Calculated properties

Calculations on CsSc(HPO4)2 (space group P21/c) with DFT (r2SCAN) yield a r²SCAN bandgap excluding SOC of 5.61 eV.